Simulation summary

We ran hybrid DFT (HSE06) on the neutral V_Ti defect in TiMo2Al2 (space group P4/mbm) (30-atom cell, μ_i = μ_i(pure element)) (remark: doubtful: it includes the strain energy of another functional's geometry) and found that its formation energy E_f is 4.0 eV.
When TiAu2Al (space group Fm-3m) is calculated with DFT (PBEsol), the DOS within ~0.4 eV of E_F is 0.668 states/eV per atom.
When Ta3Ag2 (space group Fmmm) is calculated with SevenNet-l3i5 (machine-learned potential), the atomic volume is 18 Å³/atom.
We ran MS1 on a neutral Sb vacancy (site 2 of 3) in GaBPSb (space group Cm) (24-atom cell, from the pure elements) (remark: doubtful: it includes the strain energy of another functional's geometry) and found that its formation energy E_f is 1.7 eV.
When Fe8Al5ZnGe2 (space group I4mm) (two solute atoms far from each other) is calculated with MACE-MPA-0 (machine-learned potential) (remark: doubtful: it relaxed to a cell whose proportions differ from the given one's by over 8%), the pair association energy (negative favors association) is -0.176 eV.
When Fe5Co6Si (space group Immm) is calculated with DFT (r2SCAN), the DOS within ~0.4 eV of E_F is 0.390 states/eV per atom, the spin polarisation in the vicinity of the Fermi level is -26.89 % and the largest local magnetic moment (spin contribution) is 3.149 μ_B.
We ran DFT (PBEsol) on the Au_Co defect in CaCoSi (space group P4/nmm) (1/8 substitution) and found that its substitution energy E_sub is 0.7 eV.
When Hf6MnZn5 (space group Immm) is calculated with SevenNet-l3i5 (machine-learned potential), the E_form is -0.2 eV atom⁻¹.
When the Bi_Cu defect in LaCuO3 (space group R-3c) (1/8 substitution) is calculated with r2SCAN+SOC, the DOS within ~0.4 eV of E_F is 0.254 states/eV per atom.
We ran DFT (r2SCAN) on the Pd2NiSn4 (10-11) surface (space group R-3m) (film thickness 7.2 Å) and found that its surface energy σ is 0.8 J/m^2.
When Co2Cu2Ni (space group C2/m) is calculated with r2SCAN+rVV10, the DOS within ~0.4 eV of E_F is 0.719 states/eV per atom, the spin polarisation in the vicinity of the Fermi level is -61.17 %, the largest local magnetic moment (spin contribution) is 1.980 μ_B and the ΔH_mix relative to Co4Ni (I4/m) and Cu4Ni (I4/m) is 96.21 meV per atom.
When the Ba2TlPCl2 (11-20) surface (space group P-6m2) (film thickness 6.7 Å) is calculated with WC (remark: doubtful: it includes the strain energy of another functional's geometry), the surface energy σ is 0.4 J/m^2.
We ran hybrid DFT (HSE06) on the (100) surface of CuTa2O6 (space group P-1) (3.6 Å film) (remark: not the ground state) and found that its magnetic moment is 0.1 μ_B/atom.
We ran DFT (PBEsol) on LaAu3 (space group P63/mmc) and found that its calculated band gap is 0.0 eV.
We ran DFT (PBEsol) on In substituting for Sn in Cu2Sn (space group P4/nmm) (1 in 8) and found that its DOS within ~0.4 eV of E_F is 0.316 states/eV per atom.
When Br substituting for Cl (site 1 of 3) in WCl4 (space group C2/m) (1 in 24) is calculated with hybrid DFT (HSE06) (remark: doubtful), the calculated largest gap near E_F is 1.068 eV.
When BaSr3Au6 (space group Amm2) is calculated with PET-OMAD-S (machine-learned potential), the G_H is 15.47 GPa, the E_Hill is 41.49 GPa, the highest Gamma-point phonon wavenumber of the calculated cell is 139.8 1/cm, the ΔH_mix relative to Ba2Au3 (Cmcm) and Sr2Au3 (Cmcm) is 14.33 meV per atom, the ν_H is 0.341 and the polycrystalline longitudinal sound velocity is 2.579 km s⁻¹.
When the Hf2Zr2C3 (001) surface (space group P-1) (film thickness 5.6 Å) is calculated with MACE-MPA-0 (machine-learned potential), the surface energy σ is 1.8 J/m^2.
We ran DFT (r2SCAN) on the W_Ta defect in TaFeRhZn (space group F-43m) (1/8 substitution) and found that its unit-cell edge length a is 6.014 Å, its mean distance between the dopant and its 8 nearest neighbours is 2.572 Å and its volumetric strain based on volume per atom is -0.331 %.
We ran HISS on In4BiTe3 (space group I4/mmm) and found that its DOS within ~0.4 eV of E_F is 0.299 states/eV per atom.
We ran DFT (r2SCAN) on La2Rh2Au (space group Cmmm) and found that its DOS within ~0.2 eV of E_F is 0.594 states/eV per atom.
We ran DFT (PBEsol) on the Al_Sn defect (site 1 of 3) in Ba2CuZn3Sn4 (space group C222) (1/12 substitution) (remark: doubtful) and found that its DOS within ~0.4 eV of E_F is 0.319 states/eV per atom.
We ran DFT (PBEsol) on the neutral V_Sr defect (15-fold site) in Sr4Ca3Au2 (space group C2/m) (27-atom cell, μ_i = μ_i(pure element)) and found that its formation energy E_f is 1.1 eV.
We ran DFT (r2SCAN) on the neutral H_i defect in Ba2Pt3Zn6 (space group P31m) (supercell size: 33 atoms) and found that its max. displacement of host atoms is 0.637 Å.